Formula; Case; Method; Remark; Result
H⁻ production by DEA to gas-phase BH(OH) with B(OH) as the neutral fragment; -; CCSD(T)//ωB97X-D3(BJ); not checked against measurements; thermochemical threshold E_th(0 K) 1.54 eV
a free-standing (101) film of 7 cation layers cut from polar orthorhombic (Pca21) ZrO2; polar axis c, bare; r2SCAN on r2SCAN+rVV10 geometries; "not checked against measurements; includes the effect of the field from its faces' net charge; it may have no barrier to the lower form; only metastable"; "surface excess energy per unit area relative to the parent crystal, averaged over both sides 1.888 J/m²; total energy relative to the bulk m-phase (P21/c) 674.1 meV per cation"